DFT results

| crystal | symmetry | system | theory | remark | γ_surf [J m⁻²] |
|---|---|---|---|---|---|
| orthorhombic Ag2GeTe3 (110) surface | Cmc2_1, #36 | 19.8 Å thick layer | PBEsol+D3(BJ) | doubtful: it includes the strain energy of another functional's geometry | 0.46 |
| CdZnO2 | Pna21 | (010) surface, 13.7 Å film | hybrid DFT (HSE06) | - | 0.90 |
| orthorhombic Co4PdNi (010) surface | Amm2, #38 | 7.6 Å thick layer | DFT-PBEsol | - | 2.56 |
| rhombohedral CdHg3Se2Te2 (11-20) surface | R3m, #160 | 4.5 Å thick layer | HSE12 | doubtful: it includes the strain energy of another functional's geometry | 0.12 |